{"compound": "Sn2GeSi3N8", "space_group": "C2", "method": "PET-OMat-S (machine-learned potential)", "incompressibility [GPa]": 190}
{"compound": "ZrMnNi2", "space_group": "Amm2", "method": "DFT-PBEsol", "theoretical band gap [eV]": 0.0}
{"compound": "Si5Ge3", "space_group": "P-43m", "system": "at 1 GPa", "method": "PET-MAD-S 1.6 (machine-learned potential)", "V/N [A^3/atom]": 21}
{"compound": "Bi2OTe2", "system": "two-dimensional (2D) nanosheet", "method": "DFT-PBEsol", "electron affinity (EA) [eV]": 4.5}
{"compound": "YbZnS2", "space_group": "R-3m", "method": "PET-OMat-S (machine-learned potential)", "remark": "doubtful: it relaxed to a cell whose proportions differ from the given one's by over 8%", "V/N [A^3/atom]": 21}
{"compound": "SiGe", "space_group": "C2/c", "method": "Tersoff (force field)", "V/N [A^3/atom]": 21}
{"compound": "SnSi2Ge3", "space_group": "Cm", "system": "Cm order with 44% unlike pairs", "method": "DFT-PBEsol", "lattice parameter along the a axis [angstrom]": 21.08, "cell parameter along the b axis [angstrom]": 4.053, "unit-cell parameter c [angstrom]": 7.039, "mass per unit volume [g/cm³]": 4.601, "average nearest-neighbor distance [angstrom]": 2.437, "conventional unit-cell parameter β [deg]": 109.5}
{"compound": "Hg3SeTe2", "space_group": "P-3m1", "method": "MACE-MPA-0 (machine-learned potential)", "remark": "without LO-TO splitting", "highest phonon wavenumber at q = 0 (without LO–TO splitting) [cm^-1]": 96}